Simulation summary

HSE06 hybrid DFT predicts that V_Zr in monoclinic HfZrO4 (#7) (an ordered alloy) (remark: v_Zr can rearrange into a lower defect; shallow levels aren't counted) has a most negative thermodynamically stable charge state of -4 e.
HSE06 hybrid DFT gives a Ge_Al-Y_Al pair in 2H-AlN (remark: the host may rearrange around Ge_Al–Y_Al(-2); some electrons of Ge_Al–Y_Al(-2) may be the host's own; a lower state of Ge_Al–Y_Al(-2) may be missing; shallow levels aren't counted) a most negative thermodynamically stable charge state of -2 e.
HSE06 hybrid DFT gives a Cd_In-Zn_In pair in zinc blende InP (remark: shallow levels aren't counted) a most negative thermodynamically stable charge state of -2 e.
HSE06 hybrid DFT predicts that Sr_Zr in monoclinic ZrO2 (remark: shallow levels aren't counted) has a most negative thermodynamically stable charge state of -2 e.
HSE06 hybrid DFT gives an Al_Hf-Sc_Hf pair in orthorhombic HfO2 (#29) (remark: shallow levels aren't counted) a most negative thermodynamically stable charge state of -2 e.
HSE06 hybrid DFT predicts that Ag on Zn's site next to a vacancy of Zn in zinc-blende ZnS (F-43m) (remark: Ag_Zn–v_Zn can rearrange into a lower defect; shallow levels aren't counted) has a most negative thermodynamically stable charge state of -3 e.
HSE06 hybrid DFT gives a S_O-Zn_Ga pair in β-Ga2O3 (remark: shallow levels aren't counted) a most negative thermodynamically stable charge state of -1 e.
HSE06 hybrid DFT gives a C_Al-Zn_Al pair in corundum (Al2O3) (remark: C_Al–Zn_Al(-6) has rearranged away from the named sites; the host may rearrange around C_Al–Zn_Al(-6); C_Al–Zn_Al(-6) may not be converged; shallow levels aren't counted) a most negative thermodynamically stable charge state of -6 e.